Formula  Space group  System  Functional  Remark  Result
amorphous InGaZnO4 (cooled at 270 K/ps)  -  O atom (neighbours Ga at 1.88 Å (which has 5 O), Ga at 1.92 Å (5 O), In at 2.29 Å (6 O); 2.6 Å from the defect) at interstitial H (charge -1; as H on metal; nearest metals Ga at 1.6 Å, Zn at 2.5 Å, Zn at 2.8 Å, Ga at 3.1 Å and Ga at 3.2 Å)  LAK on r²SCAN geometries  such values missed their lab check; a learned potential made the glass; usually not the lowest form at this charge  oxygen-17 quadrupolar coupling C_Q -4.02 MHz; asymmetry parameter η of the electric field gradient tensor 0.86
antipolar orthorhombic (Pbca) ZrO2 with Y on 12.5% of the cation sites and Nb on 12.5% of the cation sites  -  stress-free, one quasi-random Zr24Y4Nb4O64 cell  r²SCAN+rVV10  not checked against measurements  E − E_Pca2_1 -10.4 meV per formula unit
bare monoclinic HfO2(-111) substrate  -  ordered monolayer of the alcohol C8H18O (R-OH → RO* + H*, R = octyl, H* on a surface anion), 2.29 molecules per nm², 1 per cell  r²SCAN+rVV10 on rev-vdW-DF2 geometries  not checked against measurements  ΔE_rxn per molecule (vs uncoated surface + gas, negative if favourable) -2.31 eV
clean Ru(0001)  -  tricarbonyl(trimethylenemethane)ruthenium adsorbed on a full inhibitor layer of thiophene (bound by thiophene → C4H4S*; 2.5 per nm²), 1.57 nm² cell, gas at 10 Pa  transition-state theory on r²SCAN+rVV10  not checked against measurements; with estimated vibrations  log10 θ_mol,eq (fractional, non-reactive) at 250 °C -6.2
the gas-phase dissociation GaH(OH2)⁻ (in loosely held pieces) → Ga(OH2)⁻ (as loosely held pieces) + H  -  -  ωB97M-V//ωB97X-D3(BJ)  not checked against measurements  dissociation energy (T = 0 K) 2.72 eV
2-atom Ru nucleus on low-cristobalite SiO2(101) covered with 4.9 NH2 per nm²  -  unreacted with the surface  PBEsol  the same calculation in r2SCAN+rVV10 missed its lab check; the surface is metastable, as it has a lower form  energy of the heaped or upright form less the flat-lying form 0.62 eV
Pd5As  No. 12  r2SCAN structure, axes a < b < c  PBEsol  -  ρλ product (constant mean free path, from the direction-averaged conductivity) 15.8 ×10⁻¹⁶ Ω m²
Pd  Fm-3m  N migration by the interstitial mechanism, under 1 bar of N2, as if the solution stayed dilute and no compound formed  r²SCAN + harmonic transition-state theory  this method missed its lab check on diffusivities; run without spin, though r2SCAN would give the crystal moments  log10 P (permeability in atoms/m/s, T = 100 °C) -12.4; log10 P (permeability in atoms/m/s, T = 400 °C) 1.2; log10 P (permeability in atoms/m/s, T = 800 °C) 7.6